DFT results

With GGA-PBE, we obtain for Sc2Ta2Al3GaSi4 (C2) (-2% biaxial strain in the (001) plane) a longest center-to-vertex distance in the Ga coordination polyhedron of 3.354 angstrom and an out-of-plane strain normal to (001) of 1.294 %.

With GGA-PBE, we obtain for monoclinic Al4Ga4N5P3 (Pm) (under uniaxial strain of -1.5% in the [001] direction) a longest center-to-vertex distance in the Ga coordination polyhedron of 2.293 angstrom and an average strain perpendicular to the loading direction of 0.454 %.

Calculations on Ni3Ga2Sb2 (C2/m) (+3% uniaxial strain along [100]) with GGA-PBE yield a longest center-to-vertex distance in the Ga coordination polyhedron of 2.490 angstrom and an average strain perpendicular to the loading direction of -0.747 %.

Calculations on orthorhombic GaNi3SbZn3 (Amm2) (pressure: 4 GPa) with GGA-PBEsol yield a longest center-to-vertex distance in the Ga coordination polyhedron of 2.818 angstrom and a relative volume change of -2.926 %.